{"compound": "Cu₅PtSc₆", "space_group": "Cmmm, no. 65", "method": "DFT-r2SCAN", "Sc 3d projected DOS at the Fermi level (states/eV per Sc atom)": 0.72, "Pt 5d projected DOS at the Fermi level (states/eV per Pt atom)": 0.12, "Cu 3d projected DOS at the Fermi level (states/eV per Cu atom)": 0.11}
{"compound": "Au₆Ca₅", "space_group": "Immm, no. 71", "method": "DFT-r2SCAN", "ħω_p (intraband, unscreened) [eV]": 4.30, "smallest principal Drude plasma energy ħω_p [eV]": 3.96, "lowest-energy plasmon [eV]": 10.62, "quasi-static Q_LSPR (−ε1/ε2) at 633 nm": 0.15, "solar absorptance of an opaque sample [%]": 40, "VLT (10 nm film) [%]": 47}
{"compound": "PtTi₆Zn₅", "space_group": "Cmmm, no. 65", "method": "DFT-r2SCAN", "unscreened plasma frequency [eV]": 3.72, "root-mean-square Fermi velocity [×10⁵ m/s]": 3.84, "product of electrical resistivity ρ and carrier mean free path λ [×10⁻¹⁶ Ω m²]": 14.6, "min. plasma freq. [eV]": 3.18, "maximum plasma energy ħω_p [eV]": 4.47, "ρ × λ (best axis) [×10⁻¹⁶ Ω m²]": 9.40}
{"compound": "Bi4As3Te", "space_group": "Pm", "method": "r2SCAN+rVV10", "bulk elastic modulus [GPa]": 44}